* TaN(001)/amorphous SiO₂/TaN(001) with an excess of 4.0 O atoms nm⁻², O atom (bonded to 2 Si at 1.64 to 1.66 Å with an angle of 134°; 5.3 Å into the amorphous SiO2 from the electrode's outer plane) in a stack: r²SCAN (remark: one small model of the interface) ground-state atoms-in-molecules (AIM) charge on O -1.67 e, electron gain on the core-hole atom in bands within about 1 eV of the Fermi level 0.00
* MoAs2 (C2/m), r2SCAN structure, axes b < c < a: r²SCAN with spin–orbit coupling + Boltzmann transport with a constant relaxation time (remark: the same calculation in r2SCAN missed its lab check on Hall coefficients for a constant mean free path; a component's sign depends on the scattering that is assumed; so anisotropic that a polycrystal's value can lie far from the mean) direction-averaged ordinary low-field Hall coefficient RH at 295 K (negative for electrons) -0.294 ×10⁻¹⁰ m³/C
* Σ9 (111)/(-1-15)[1-10] asymmetric tilt grain boundary in rock-salt ZrN: LAK + Landauer transport (remark: the same calculation in r2SCAN missed its lab check on pure metals' clean boundaries) AR 1.69 fΩ m², mean electron reflection probability for incidence from the (111) grain 66.8 %, mean electron reflection probability for incidence from the (-1-15) grain 64.3 %, conductance per area from the Landauer formula 0.3869 ×10¹⁵ S/m²
* a-In-Ga-O (cation ratio In:Ga = 1:5), Ga atom (neighbours O at 1.83, 1.83, 1.85 and 1.97 Å; nearest metal Ga at 3.04 Å; 4.5 Å from the defect) at an O vacancy holding two H (charge +1; as H2; the missing O was bonded to 3 Ga; nearest metals Ga at 2.2 Å, Ga at 2.2 Å, Ga at 2.5 Å, In at 3.5 Å and Ga at 3.7 Å): r²SCAN (remark: not checked against measurements; a learned potential made the glass; it may ionize in a larger cell; this method's Ga and In couplings were 30 to 70% too small in two measured radicals; the isotropic part lacks core polarization; this form is never the stable one in HSE06) isotropic component of the ⁶⁹Ga hyperfine coupling tensor 53.5 MHz, ⁶⁹Ga principal hyperfine coupling (smallest in magnitude) 51.9 MHz, gallium-69 principal hyperfine parameter A of intermediate magnitude 52.1 MHz, principal ⁶⁹Ga hyperfine coupling constant of largest magnitude 56.4 MHz